Calculated properties

At the DD-r2SCAN level, C in an interstitial position in wurtzite aluminium nitride (P63mc, No. 186) (net spin 0 μB at charge +4 and 1 μB at charge +3) (remark: one charge is never the lowest (negative U); the same atoms are lower as another defect; an unsure charge correction; such values missed their lab check) shows an emission width at 0 K (electron capture at charge +4) of 0.64 eV.

At the HSE level, W on Ga's site in zinc-blende GaP (F-43m) (net spin 2 μB at charge +1 and 1 μB at charge 0) (remark: such values missed their lab check) shows an emission width at 0 K (electron capture at charge +1) of 0.12 eV and an emission width at 0 K (hole capture at charge 0) of 0.12 eV.

At the HSE level, a P atom occupying an O lattice site in monoclinic hafnium(IV) oxide (on the O site with 4 Hf neighbours at a mean 2.20 Å, net spin 1 μB at charge +4 and 0 μB at charge +3) (remark: it has rearranged away from the named sites; one charge is never the lowest (negative U); such values missed their lab check) shows an emission width at 0 K (electron capture at charge +4) of 0.49 eV.

At the DD-r2SCAN level, interstitial Ag in 4H-SiC (P63mc) (net spin 1 μB at charge +2 and 0 μB at charge +1, in a metastable form at charge +1) (remark: such values missed their lab check) shows an emission width at 0 K (electron capture at charge +2) of 0.37 eV.

At the HSE level, Ag in an interstitial position in beta-trisilicon tetranitride (net spin 1 μB at charge 0 and 0 μB at charge -1) (remark: such values missed their lab check) shows an emission width at 0 K (hole capture at charge -1) of 0.60 eV.

At the DD-r2SCAN level, an Au atom occupying a Si lattice site in alpha-quartz silicon(IV) oxide (P3221, No. 154) (net spin 2 μB at charge +1 and 1 μB at charge 0) (remark: such values missed their lab check) shows an emission width at 0 K (electron capture at charge +1) of 0.56 eV and an emission width at 0 K (hole capture at charge 0) of 0.54 eV.

At the HSE level, Zn on Si's site next to interstitial Ni in diamond cubic Si (Fd-3m) (net spin 2 μB at charge 0 and 1 μB at charge -1) (remark: the spin is unsure; such values missed their lab check) shows an emission width at 0 K (electron capture at charge 0) of 0.09 eV and an emission width at 0 K (hole capture at charge -1) of 0.10 eV.

According to HSE, Ru on Zr's site in monoclinic ZrO2 (P21/c) (net spin 0 μB at charge -2 and 1 μB at charge -3) (remark: a lower electronic state was found; one charge is never the lowest (negative U); one vibration describes it poorly; the host also self-traps holes; such values missed their lab check) has an emission width at 0 K (hole capture at charge -3) of 0.43 eV.

According to DD-r2SCAN, an Ag atom occupying a Ga lattice site in wurtzite gallium mononitride (net spin 1 μB at charge -1 and 0 μB at charge -2, in a metastable form at charge -1) (remark: such values missed their lab check) has an emission width at 0 K (electron capture at charge -1) of 0.40 eV and an emission width at 0 K (hole capture at charge -2) of 0.38 eV.

At the HSE level, a Si substitutional complexed with a N substitutional in germanium-I (net spin 1 μB at charge 0 and 0 μB at charge -1) (remark: such values missed their lab check) shows an emission width at 0 K (electron capture at charge 0) of 0.12 eV.

According to r²SCAN, a Ni substitutional in carbon (C) (Fd-3m, No. 227) (net spin 1 μB at charge +1 and 2 μB at charge 0) (remark: the spin is unsure; such values missed their lab check) has an emission width at 0 K (hole capture at charge 0) of 0.22 eV.

According to DD-r2SCAN, an Os atom occupying a Ga lattice site in indium gallium zinc oxide (InGaZnO4) (P2/m, No. 10) (with its cations ordered, net spin 2 μB at charge +1 and 3 μB at charge 0) (remark: a lower electronic state was found; such values missed their lab check) has an emission width at 0 K (hole capture at charge 0) of 0.49 eV.

According to DD-r2SCAN, Cu on Ga's site in β-Ga2O3 (C2/m) (on the Ga site with 6 O neighbours at a mean 2.00 Å, net spin 3 μB at charge +1 and 2 μB at charge 0) (remark: such values missed their lab check) has an emission width at 0 K (electron capture at charge +1) of 0.59 eV.

At the DD-r2SCAN level, an O-site vacancy in hafnium zirconate (HfZrO4) (Pc, No. 7) (on the O site with 2 Hf + 1 Zr neighbours at a mean 2.11 Å, net spin 0 μB at charge +2 and 1 μB at charge +1) (remark: the host also self-traps holes; such values missed their lab check) shows an emission width at 0 K (hole capture at charge +1) of 0.51 eV.

At the r²SCAN level, a Sn atom occupying a Zn lattice site in zinc-blende ZnS (F-43m, No. 216) (net spin 0 μB at charge +2 and 1 μB at charge +1) (remark: such values missed their lab check) shows an emission width at 0 K (electron capture at charge +2) of 0.36 eV and an emission width at 0 K (hole capture at charge +1) of 0.32 eV.

According to HISS, a Ni atom occupying a Si lattice site in zinc-blende SiGe (an ordered alloy, net spin 2 μB at charge 0 and 1 μB at charge -1) (remark: the same atoms are lower as another defect; the spin is unsure; such values missed their lab check) has an emission width at 0 K (electron capture at charge 0) of 0.05 eV and an emission width at 0 K (hole capture at charge -1) of 0.07 eV.